First-principles data

| Compound | Space group | Case | Functional | Remark | Average outward relaxation of the first-neighbor shell around the defect [Å] | Displacement d_max of the most displaced host atom [Å] |
|---|---|---|---|---|---|---|
| Ti2Ni-type Hf2Rh | - | neutral rhodium vacancy (V_Rh), 24-site supercell | r2SCAN | - | -0.197 | 0.370 |
| Cr2NbMoN4 | P3m1, trigonal | neutral chromium vacancy (V_Cr) (site 2 of 2), 32-site supercell | r2SCAN | doubtful | 0.070 | 0.131 |
| Y3Zr3TaN8 | R-3m | neutral Ta-on-Zr antisite, 30-atom cell | r2SCAN | - | -0.062 | 0.067 |
| NaY2AgSe4 | P2/m, monoclinic | neutral silver-on-yttrium antisite (Ag_Y) (site 1 of 2), 32-site supercell | r2SCAN | - | 0.030 | 0.181 |
| TaNbMoRh | F-43m, cubic | neutral rhodium vacancy (V_Rh), 32-site supercell | r2SCAN | - | -0.082 | 0.119 |
| LaRuRhAs2 | I-4m2, tetragonal | neutral lanthanum-on-ruthenium antisite (La_Ru), 25-site supercell | r2SCAN | - | 0.387 | 0.399 |
| ordered Sn0.0625Ge0.875Si0.0625 | R3m, rhombohedral | neutral germanium vacancy (V_Ge) (site 4 of 14), 48-site supercell | r2SCAN | doubtful: a label or description may not fit the structure that was computed | -0.585 | 2.068 |
| HfSbTe | C2/m, monoclinic | neutral hafnium vacancy (V_Hf), 30-site supercell | r2SCAN | - | 0.002 | 0.127 |
| InGa3AsSb3 | Pmm2, orthorhombic | neutral antimony vacancy (V_Sb) (site 2 of 3), 32-site supercell | r2SCAN | - | -0.224 | 0.656 |
| Ti2FeIr2CuAl2 | P-4m2, tetragonal | neutral iron-on-aluminum antisite (Fe_Al), 32-site supercell | r2SCAN | - | -0.014 | 0.064 |
| Ta4Nb3VC8 | P2/m, monoclinic | neutral tantalum vacancy (Vac_Ta) (site 1 of 3), 32-site supercell | r2SCAN | - | 0.065 | 0.137 |
| Ag3Cu4 | R3, rhombohedral | neutral copper vacancy (V_Cu) (site 1 of 2), 28-site supercell | r2SCAN | - | -0.002 | 0.065 |
| LiCu3MnSe4 | P-43m, cubic | neutral copper vacancy (V_Cu), 36-site supercell | r2SCAN | - | 0.070 | 0.086 |
| Y2Pt3AgGe4 | P-4m2, tetragonal | neutral platinum vacancy (V_Pt) (4-fold site), 30-site supercell | r2SCAN | - | 0.050 | 0.128 |
| Co3Zn | P4/mmm | neutral Co-on-Zn antisite, 32-atom cell | PBEsol | - | -0.033 | 0.039 |
| Ti6IrPd | Pm-3 | neutral Pd vacancy, 32-atom cell | r2SCAN | - | 0.046 | 0.050 |
| Ba2Pd4AuSn3 | P-4m2, tetragonal | neutral tin vacancy (V_Sn) (4-fold site), 40-site supercell | r2SCAN | - | 0.210 | 0.214 |
| VAu6Ag | P4/mmm, tetragonal | neutral gold vacancy (Vac_Au) (next to 4 Ag and 8 Au), 32-site supercell | r2SCAN | - | -0.045 | 0.076 |
| Pd6AuCu2Sn3 | Pmmm, orthorhombic | neutral copper vacancy (V_Cu), 24-site supercell | r2SCAN | - | -0.014 | 0.100 |
| FeIr5 | Cmmm, orthorhombic | neutral iridium vacancy (V_Ir) (site 2 of 3), 48-site supercell | r2SCAN | - | -0.032 | 0.060 |
| Mg3Pb4S3Se4 | R3m, rhombohedral | neutral lead vacancy (V_Pb) (site 1 of 4), 42-site supercell | r2SCAN | - | 0.075 | 0.156 |
| InGa5Al2P8 | Pm | neutral Ga vacancy (site 3 of 5), 32-atom cell | r2SCAN | - | 0.002 | 0.106 |
| AuCu6In | P-6m2, hexagonal | neutral copper vacancy (V_Cu) (site 2 of 2), 24-site supercell | r2SCAN | - | -0.014 | 0.159 |
| Sr2NiCu | R3m, rhombohedral | neutral nickel vacancy (V_Ni), 28-site supercell | r2SCAN | - | 0.172 | 0.172 |
| ordered In0.125Al0.875N | Cm, monoclinic | neutral aluminum vacancy (V_Al) (site 3 of 5), 32-site supercell | r2SCAN | - | 0.241 | 0.279 |
| Ti3AuC | Pm-3m | neutral C vacancy, 40-atom cell | r2SCAN | - | 0.018 | 0.018 |
| MgScCuZn | F-43m, cubic | neutral zinc-on-scandium antisite (Zn_Sc), 32-site supercell | r2SCAN | - | -0.116 | 0.137 |
| Sr3NbFe2O9 | P-3m1, trigonal | neutral strontium vacancy (V_Sr) (site 1 of 2), 45-site supercell | r2SCAN | - | 0.081 | 0.094 |
| VCrPd14 | P4/mmm, tetragonal | neutral palladium vacancy (Vac_Pd) (site 4 of 5), 32-site supercell | PBEsol | - | -0.064 | 0.093 |
| La5CoSn | P4/mmm, tetragonal | neutral tin vacancy (V_Sn), 28-site supercell | r2SCAN | - | 0.055 | 0.442 |
| Sn2Ge3SiN8 | Imm2, orthorhombic | neutral nitrogen vacancy (V_N) (next to 2 Ge and 2 Sn), 28-site supercell | r2SCAN | - | -0.020 | 0.228 |
| Ca2PdH4 | I4/mmm | neutral Ca vacancy, 35-atom cell | r2SCAN | - | 0.224 | 0.357 |